First-principles data

1. O₄SiZr (I4₁/amd), point defect B_O: HSE06 (remark: the host's gap may be too narrow) (+/-) transition level above the valence band 4.66 eV, (+/-) transition level below the conduction band 1.80 eV, (-/2-) double acceptor level above the valence band 5.29 eV, (-/2-) double acceptor level below the conduction band 1.16 eV